First-principles data

crystalline Ti3HfC4 on amorphous ZrO2 with 4.5 O/nm² between them
functional: DFT-r2SCAN
remark: a learned potential made the glass; this method failed its lab check
effective work function: 3.436 eV

Fm-3m HfO2(110) on P-4m2 AlInP2(100) [zincblende (110)]
functional: r2SCAN+rVV10
work of separation: 1.36 J/m²
shortest distance across: 1.71 Å
interface dipole: -1.76 eV